First-principles data

## reaction Cu(P(CH3)3)(acac)(g) + 3 AlH3(N(CH3)3)(g) → CuAl2(s) + AlH2(acac)(g) + 3 N(CH3)3(g) + P(CH3)3(g) + 7/2 H2(g), acac: acetylacetonate
optB88-vdW//rev-vdW-DF2 results
remark: this method missed its lab check, putting depositions too far uphill
reaction energy without zero-point or thermal corrections: -1.42 eV
Δ_rG at 200 °C, p_i = 1 bar for every gas: -4.25 eV
Δ_rG at 300 °C, p_i = 1 bar for every gas: -4.79 eV
Δ_rG at 400 °C, p_i = 1 bar for every gas: -5.33 eV

## Ir(cyclo[CCH2CH2CHCHCH2CH2CH])(EtCp) adsorbed on Ir(111)
rev-vdW-DF2 results
remark: this method missed its lab check
energy of formation from Ir(s), CH4(g) and H2(g): 11.96 eV

## interstitial F at the Σ5 (310)[001] symmetric tilt grain boundary in CsCl-type NiAl, one solute atom per 0.78 nm²
RPBE results
remark: not checked against measurements
interstitial segregation energy from bulk NiAl at the lowest-energy segregation site (negative if exothermic): -2.04 eV

## bare Cu(111), reaction RuO4 → RuO4* (between the inhibitors) at a full inhibitor layer of benzotriazole (bound by benzotriazole → C6H4N3* + ½ H2; 4.7 per nm²), less one molecule per cell,, 1.48 nm² cell
r²SCAN+rVV10 results
remark: not checked against measurements; the inhibitors move aside, over an unknown barrier
reaction energy from the separated reactants to the adsorbed products: -3.07 eV

## native copper oxide modeled as Cu2O(100) with 5.6 bridging OH nm⁻², reaction Ru(EtCp)(dmpd) → C14H19Ru* + H* (by C-H scission; Ru(EtCp)(dmpd) = (2,4-dimethylpentadienyl)(ethylcyclopentadienyl)ruthenium), 10 Pa gas pressure, 1.43 nm² cell
transition-state theory on rev-vdW-DF2//r²SCAN+rVV10 results
remark: this method missed its lab check on sticking probabilities; crowded by its periodic images; with estimated vibrations
log10 of the rate constant from the adsorbed state in s⁻¹ at 250 °C: -1.7

## MgO, Mg-site As
HSE06 hybrid DFT results
remark: the host's gap may be too narrow
transition level (+3/+1) above E_v: 2.56 eV
transition level (+3/+1) below E_c: 3.98 eV
donor level (+1/0) above E_v: 5.33 eV
donor level (+1/0) below E_c: 1.21 eV

## a-In–Ga–Zn–O with cation ratio In:Ga:Zn = 5:1:6, O atom (neighbours Zn at 1.91 Å (which has 3 O), Ga at 2.00 Å (5 O), In at 2.20 Å (7 O), In at 2.55 Å (5 O); 2.71 Å from the defect) at an O vacancy holding one H (charge -1; as H on metal; the missing O was bonded to 3 In; nearest metals In at 1.9 Å, In at 2.2 Å, In at 2.4 Å, In at 2.5 Å and Ga at 3.6 Å)
r2SCAN meta-GGA results
remark: not checked against measurements; a learned potential made the glass; it may ionize in a larger cell; metals trap two of the electrons, and in HSE06 such forms are almost never as stable as charge +1; includes a lasting rearrangement of the glass; without the cell's charged background, about 0.2 eV higher per unit of positive charge; with the core hole its sign may differ
O 1s XPS binding energy shift (initial-state approximation) referenced to the mean of all O sites in the defect-free film: 0.19 eV
initial-state O 1s core-level shift (CLS) from the same atom's binding energy in the pristine structure: 0.31 eV

## β-Si3N4 (0001) facet functionalized with NH2 at 6.0/nm² and NH at 6.0/nm², surface N atom (bonded to 2 Si, and to Hf of the adsorbate; 1.5 Å below the adsorbate-free surface's top heavy atom) beside the adsorbed product of the step Hf-N-H* + AlMe3 → Hf-N-AlMe2* + CH4 (earlier: HfCl4 binds at N-H and loses Cl as HCl, then NH3 replaces the grafted group's Cl with NH2, releasing HCl (three times)), coverage = 0.67/nm2
r²SCAN+rVV10 results
remark: the product may have lower forms
N–Si bond length: 1.68 Å
nitrogen–hafnium bond distance to the adsorbate: 2.19 Å

## gas-phase dissociation In(Me-amd)⁺ → In⁺ + Me-amd, Me-amd: N,N'-dimethylacetamidinato
ωB97M-V//ωB97X-D3(BJ) results
remark: not checked against measurements
D(0 K): 1.97 eV

## wurtzite ZnO with Ca on 8.33% of the cation sites, (0001) film at +3% biaxial strain, one quasi-random Zn44Ca4O48 cell, single domain
DFT (PBEsol) results
remark: the same calculation in r2SCAN+rVV10 missed its lab check
d33,f along the film normal: 14.07 pm/V

## a single W adatom on Ru(0001) with a quarter monolayer of S
DFT (PBEsol) results
remark: the same calculation in r2SCAN+rVV10 missed its lab check on metal adatoms; the added element's arrangement is assumed
energy change on adsorbing an isolated atom on the surface (negative if bound): -7.380 eV

## h-BN in #194, Mg–H defect pair (Mg(B)–H(i)), at the measured lattice, charge 0, Cs symmetry, local vibrational mode: the only one, mainly a stretch of N-H
DFT (PBEsol) results
wave number within the harmonic approximation: 3201 cm-1